First-principles data

According to HSE, BiPoI (P3̄m1, #164) has a calculated least direct gap of 1.00 eV. According to r2SCANh, GeSiSbP₃ (Pnma, #62) has a calculated least direct gap of 2.16 eV and a density of 3.65 g/cm³. According to HSE, Na₃SnSb₃Te₇ (R3, #146) has a calculated least direct gap of 1.24 eV. At the HSE06+D3 level, Ga₃SbSe₂Br₂ (Imm2, #44) shows a calculated least direct gap of 1.70 eV, a density of 4.82 g/cm³ and an energy above competing phases of 40 meV/atom. At the HSE level, In₂ZrCl₆ (Fm3̄m, #225) shows a calculated least direct gap of 3.86 eV. At the HSE level, BaI₄ (P1̄, #2) shows a calculated least direct gap of 2.31 eV. At the HSE level, NbSbO₄ (Cc, #9) shows a calculated least direct gap of 3.62 eV. As measured, NbSbO4 (Pna21) has a band gap of 3.1 eV (powder). According to HSE, BaMn₂N₂ (I4/mmm, #139) has a calculated least direct gap of 1.34 eV. At the HSE level, KNbN₂ (I4̄2d, #122) shows a calculated least direct gap of 3.29 eV. At the HSE level, Rb₂PtS₂ (Immm, #71) shows a calculated least direct gap of 3.06 eV. At the HSE level, Ba₃Ir₂H₁₂ (P3̄m1, #164) shows a calculated least direct gap of 4.49 eV. At the HSE level, MgSb₂Te₄ (R3̄m, #166) shows a calculated least direct gap of 0.95 eV.